[PBEsol on r²SCAN+rVV10 geometries] a free-standing (001) film of 6 cation layers cut from tetragonal (P42/nmc) ZrO2, indexed on a 3.6 × 3.6 × 5.2 Å cell, with 2 × (O replaced by NH) on each face per 26 Å² cell (remark: not checked against measurements; the bare film is only metastable): reaction energy relative to the bare film per O replaced by NH, with NH3 consumed and H2O released (negative if favorable) = 1.032 eV
[one-shot HSE06 on r²SCAN+rVV10 orbitals and geometries] a free-standing (101) film of 5 cation layers cut from tetragonal (P42/nmc) HfO2, indexed on a 3.6 × 3.6 × 5.2 Å cell, with 3 NH3 taken up on each face per 45 Å² cell (remark: not checked against measurements; the bare film is only metastable; it may have no barrier to the lower form; only metastable): E_ads per NH3 on the clean slab (negative if exothermic) = -0.803 eV
[r²SCAN on r²SCAN+rVV10 geometries] unsupported 5-cation-layer Hf0.5Zr0.5O2 (101) slab cleaved from the tetragonal P42/nmc phase, Miller indices referred to a 3.6 × 3.6 × 5.2 Å cell, alternating Hf and Zr planes, 1 O each replaced by 2 F per surface per 45 Å² cell (remark: not checked against measurements; the bare film is only metastable): substitution energy per O replaced with 2 F, relative to the clean slab, with HF as reactant and H2O as by-product (negative if exothermic) = -2.604 eV